First-principles data

1T-TaSe2; r²SCAN+D4; formation energy per atom: -0.9 eV per atom